Calculated properties

r²SCAN+rVV10 run on NMe3 adsorbed on hydroxylated monoclinic HfO2(-111), with 2.3 terminal OH and 2.3 bridging OH per nm², coverage 0.76 per nm², intact finished: shortest bond from adsorbate N to surface Hf = 2.50 Å, largest change in C-N bond length on adsorption = 0.028 Å